Simulation summary

- monoclinic O2Zr, Mg on the Zr site adjacent to an O vacancy, charge +1, spin 1/2, on the O site with 3 Zr at a mean 2.09 Å, about C1 symmetry, nucleus: Zr with 7 O at 2.05 to 2.31 Å, 2.31 Å from the atom with the most spin: HSE06 (remark: this charge is never the stable one; the isotropic part is numerically unsure by about 3 MHz; the isotropic part lacks core polarization) isotropic ⁹¹Zr hyperfine coupling a 8.68 MHz